DFT results

Crystal, Symmetry, System, Functional, Remark, Result
O5SiSr3, P4/ncc, -, HSE, -, theoretical bandgap 5.56 eV
Cs2S2TeTi, Cmcm, -, r²SCAN, -, net magnetic moment μ 0.00 Bohr magnetons per atom
Rb5LiPu6Cl36, R3, -, r²SCAN+U, -, cell volume per atom 33.7 Å³ per atom
F2O2Sn3, P2_1/m, -, r²SCAN+rVV10, -, ΔEf -1.82 eV atom⁻¹
Zr2Si2SbTe, P21/m, -, r²SCAN, -, net magnetic moment μ 0.00 Bohr magnetons per atom
C8N30Si8Zr29, P-3m1, -, r²SCAN, -, bulk modulus 250 GPa
Fe4MnSb12, Im-3, -, r²SCAN, the magnetic order is undecided, maximum on-site magnetic moment 4.75 Bohr magnetons; μ_0M_s 0.27 T; magnitude of the spin polarisation of the Fermi-level density of states 79 %; min(E_non-FM) − EFM 1 meV per magnetic atom
PbPt8, R-3m, -, r²SCAN, -, cell volume per atom 16.1 Å³ per atom
CHfNTi, R3m, -, r²SCAN, -, net magnetic moment μ 0.00 Bohr magnetons per atom
Ba3MgAu5, Pmmn, -, r²SCAN, -, net magnetic moment μ 0.00 Bohr magnetons per atom
Cu3Ir2O24Pt3Ru4, Cmmm, -, r²SCAN, -, mass density 8.59 g/cm³; energy above the convex hull of competing phases 10 meV/atom; atomisation energy per atom 4.64 eV atom⁻¹; DOS at EF 0.42 per eV per atom
LiCd3InS5, Pm, "(001) surface, against: CdS", "band alignment (HSE06, as a correction to r²SCAN+rVV10)", -, "E_CBM − E_CBM(CdS) at the HSE06 level -0.56 eV; HSE06 VBO for holes coming from CdS 0.44 eV; barrier height min(Φe, Φh) from CdS at the HSE06 level -0.56 eV"
AlHfN4Ta, P2_1/c, (10-1) slab, r²SCAN, -, ionization potential 4.48 eV
AlO5Re, P-43m, -, GGA-PBEsol, -, ΔEf -1.97 eV atom⁻¹
O2TeY2, I4/mmm, (105) slab, r²SCAN, -, surface energy σ 0.83 J/m²
Be3N4W, P-43m, carriers: holes, "HSE06 without spin-orbit coupling, averaged at 300 K, over all directions", -, "average hole effective mass (HSE06, no SOC) 0.90 m_0"
C3Pd2V4, P-3m1, "(0001) slab, sites: 2", the study of adsorption in the RPA (on RPBE's orbitals and structures), -, RPA site-preference energy of CO (top minus best other site) -0.12 eV
CuGa3Se5, C222, neutral vacancy on the copper sublattice, r²SCAN+rVV10, -, change in total supercell magnetisation on introducing a vacancy 1 Bohr magnetons
CdNb6Pt, Pm-3, -, r²SCAN, -, ΔEf -0.16 eV atom⁻¹
HoO2Tl, R-3m, -, r²SCAN, 4f levels left out, theoretical bandgap 1.73 eV
melilite-type Ba2MgO7Si2, -, -, HSE, -, cell volume per atom 15.2 Å³ per atom
BBiS3, R-3, -, HSE06+D3, -, cell volume per atom 21.6 Å³ per atom
In2Se3, Fddd, -, r²SCAN+rVV10, -, shear modulus μ 26 GPa; tensile modulus 65 GPa
InAlSbAs, R3m, -, r²SCAN+rVV10, -, cell volume per atom 28.5 Å³ per atom
chalcopyrite AsGa2P, -, (001) slab, r²SCAN, -, surface energy σ 1.10 J/m²
CCl4CuGaO, P-1, (01-1) slab, r²SCAN+rVV10, perhaps lowered by a distortion, surface energy σ 0.12 J/m²
K2Ba4C12H7, P-3m1, -, r²SCAN+rVV10, -, cell volume per atom 15.4 Å³ per atom
Al2Cs3F6H3, P6_3/mmc, -, r²SCAN+rVV10, -, ΔEf -2.53 eV atom⁻¹
Si4TcV, P2_1/m, -, r²SCAN, -, net magnetic moment μ 0.00 Bohr magnetons per atom
CeAg2O3, C2/m, -, r²SCAN, -, mass density 6.40 g/cm³; energy above the convex hull of competing phases 112 meV/atom; atomisation energy per atom 4.86 eV atom⁻¹
CdIn2N4Si, Pmn2_1, (110) slab, the study of adsorption in HSE06 (starting from r²SCAN's structures), -, adsorption energy E_ads of O at the HSE06 level 2.40 eV; adsorption energy E_ads of S at the HSE06 level -0.44 eV; HSE06 adsorption energy of O relative to that of S 2.84 eV
B-Nb2O5, C2/c, (111) surface, r²SCAN+rVV10, -, surface energy σ 0.98 J/m²